DFT results

Crystal  Space group  Method  Bulk modulus [GPa]
ScPSe2S2  P-1  r2SCAN+rVV10  25